DFT results

## Ga₃Ta₅(102) surface [I4/mcm]
r2SCAN results
surface energy σ: 2.54 J/m^2

## CoTcTi₂(221) surface [Fm-3m]
r2SCAN results
surface energy σ: 2.89 J/m^2

## diamond-cubic germanium(110) surface
r2SCAN results
surface energy σ: 1.21 J/m^2
expt.: Ge (Fd-3m): surface energy 1.06 J/m² ({111} implied)

## Ba2AgScO4 [P4/mmm], (110) surface
r2SCAN results
remark: may be polar
surface energy σ: 1.76 J/m^2

## AgBaHoTe₃(001) surface [Cmcm]
r2SCAN results
surface energy σ: 0.44 J/m^2

## AlMn₅Ti₆(123) surface [Immm]
r2SCAN results
surface energy σ: 1.82 J/m^2

## Ni₂SiTi(111) surface [Fm-3m], no spin
r2SCAN results
surface energy σ: 2.10 J/m^2

## Ag2InBS4 [I-4], (110) surface
r2SCAN results
surface energy σ: 0.38 J/m^2

## silver lead pyrophosphate(01-1) surface [P-1]
r2SCAN results
surface energy σ: 0.32 J/m^2

## N₂OTi₆(013) surface [Pnnm]
r2SCAN results
surface energy σ: 2.65 J/m^2

## AsTiZr(112) surface [I4/mmm]
r2SCAN+rVV10 results
surface energy σ: 1.95 J/m^2

## AgScSe₂(10-11) surface [P-3m1]
r2SCAN+rVV10 results
surface energy σ: 0.58 J/m^2

## AgCa₂Zn₃(31-2) surface [Cm]
r2SCAN results
surface energy σ: 0.84 J/m^2

## HfPd(111) surface [Cmcm]
r2SCAN results
surface energy σ: 1.69 J/m^2

## Ir₃Sn₄(201) surface [Pnma]
r2SCAN results
surface energy σ: 1.12 J/m^2

## Ga₂GeS(110) surface [I-42d]
r2SCAN results
surface energy σ: 0.65 J/m^2

## FeY(010) surface [Cmcm]
r2SCAN results
surface energy σ: 0.89 J/m^2

## ruthenium tetraboride(110) surface [Pmmn]
r2SCAN results
surface energy σ: 1.90 J/m^2

## Tl2Cu2GeTe4 [Ibam], (001) surface
r2SCAN results
remark: perhaps lowered by a distortion
surface energy σ: 0.17 J/m^2

## Cd₄OS₃(210) surface [Pmn2₁]
r2SCAN results
surface energy σ: 0.48 J/m^2

## zinc blende boron arsenide(311) surface
r2SCAN+rVV10 results
remark: may be polar
surface energy σ: 2.14 J/m^2

## In₂Pd₃Sr(30-31) surface [P6/mmm]
r2SCAN+rVV10 results
surface energy σ: 1.26 J/m^2

## CaBe2Ge2-type As₂CeNi₂(102) surface
r2SCAN results
surface energy σ: 1.11 J/m^2

## Hg₄S₃Se(100) surface [Pmn2₁]
r2SCAN results
surface energy σ: 0.16 J/m^2

## chalcopyrite As₂MgSn(103) surface [I-42d]
r2SCAN+rVV10 results
surface energy σ: 0.84 J/m^2

## CdCu₂GeS₃Te(001) surface [Cm]
r2SCAN results
surface energy σ: 0.32 J/m^2

## Al₂Ir₃Ti₃(0001) surface [R3m]
r2SCAN results
surface energy σ: 1.99 J/m^2

## Pt₄Sb₄Zr₃(102) surface [I-42m]
r2SCAN results
surface energy σ: 1.41 J/m^2

## BFeTa(11-21) surface [P-62m]
r2SCAN results
surface energy σ: 3.28 J/m^2

## yttrium dialuminide(110) surface [Fd-3m]
r2SCAN results
surface energy σ: 1.42 J/m^2

## MnO₃₂Y₁₅(20-1) surface [Cm]
r2SCAN results
surface energy σ: 1.05 J/m^2

## Ge₂Pd₁₃(11-2) surface [P-1]
RPBE results
surface energy σ: 0.98 J/m^2